Computed values

With r2SCAN, we obtain for the LiFe<sub>2</sub>Ru<sub>6</sub>Al<sub>3</sub> (1 0 0) surface in No. 71 a surface energy of 2.39 J/m². With r²SCAN+rVV10, we obtain for Cs<sub>3</sub>SnPTe<sub>2</sub> in No. 14 a density of 4.51 g/cm³, an energy above competing phases of 45 meV/atom and a cohesive energy of 2.94 eV/atom. With r²SCAN, quasi-harmonic to first order, we obtain for ScSbO<sub>4</sub> in No. 65 a mean linear thermal expansion at 300 K by r2SCAN of 4.1 10⁻⁶/K, a mean linear thermal expansion from 300 to 1000 K by r2SCAN of 5.5 10⁻⁶/K, a mean Grüneisen parameter at 300 K by r2SCAN of 0.87 and a thermal pressure coefficient at 300 K by r2SCAN of 2.22 MPa/K. With r2SCAN, we obtain for MnCoRhSi in No. 129 a formation energy of -0.62 eV per atom. Calculations on ilmenite-type zinc metastannate in No. 148 with r2SCAN yield a density of 6.76 g/cm³, an energy above competing phases of 55 meV/atom and a cohesive energy of 4.37 eV/atom. With r2SCAN, we obtain for TbReCo in No. 74 a bulk modulus of 144 GPa. With r2SCAN, we obtain for Zr<sub>4</sub>BeB<sub>7</sub> in No. 187 a volume of 10.6 Å³ per atom. With HSE06, we obtain for pyrite-type MgSe<sub>2</sub> in No. 205 a theoretical band gap of 2.64 eV. With PBEsol, we obtain for AuBe<sub>2</sub> in No. 139 a density of 10.71 g/cm³, an energy above competing phases of 54 meV/atom and a states at Fermi level of 0.19 per eV per atom. Calculations on C<sub>10</sub>H<sub>17</sub> in No. 2 with HSE06+D3 yield a volume of 7.7 Å³ per atom. With Boltzmann equation in the hybrid HSE06, with Pt's mass set to 72.6, we obtain for CuPtF<sub>6</sub> in No. 2 (temperature: 300, mass of: Pt, mass: 72.6) a mean width of the phonons, as a share of their frequency, at 300 K by the Boltzmann equation in HSE06, with one element's mass changed of 4.54 %, a share of the lattice thermal conductivity that is tunnelling between modes at 300 K by the Boltzmann equation in HSE06, with one element's mass changed of 11.79 %, a share of the heat-carrying phonons' scattering that is by four-phonon collisions at 300 K by the Boltzmann equation in HSE06, with one element's mass changed of 11.6 % and a free path beyond which half of the heat is carried at 300 K by the Boltzmann equation in HSE06, with one element's mass changed of 8.8 nm. With Boltzmann equation in PET-MAD, on a structure that the potential relaxed and DFT didn't, we obtain for NaAlSi3As2 in R3m (temperature: 300) a mean lattice thermal conductivity at 300 K by the Boltzmann equation in a learned potential of 10.06 W/(m K), a lattice thermal conductivity in its best direction at 300 K by the Boltzmann equation in a learned potential of 14.39 W/(m K), a lattice thermal conductivity in its worst direction at 300 K by the Boltzmann equation in a learned potential of 1.39 W/(m K), a ratio of the best direction's lattice thermal conductivity to the worst's at 300 K by the Boltzmann equation in a learned potential of 10.36, a mean lattice thermal conductivity with one isotope of each element at 300 K by the Boltzmann equation in a learned potential of 10.19 W/(m K) and a mean width of the phonons, as a share of their frequency, at 300 K by the Boltzmann equation in a learned potential of 0.85 %. Calculations on Co<sub>3</sub>RuSi<sub>4</sub> in No. 146 with r2SCAN yield a density of 7.16 g/cm³, a cohesive energy of 5.39 eV/atom and a states at Fermi level of 0.164 per eV per atom. With HSE06+D3, we obtain for C14H24 in C2/m a theoretical band gap of 3.81 eV. With r²SCAN, from the Fermi surface, we obtain for orthorhombic NiGe in Pnma a mean plasma frequency of 5.17 eV. With HSE06+D3, we obtain for stannous fluoroborate in No. 126 a theoretical band gap of 7.14 eV.